Simulation summary

formula	system	theory	shortest bond length between an S atom of the adsorbate and an Cu atom of the surface [Å]
MeSH adsorbed on bare Cu(111)	associative (non-dissociative) adsorption at 1.14 nm⁻²	RPBE	2.47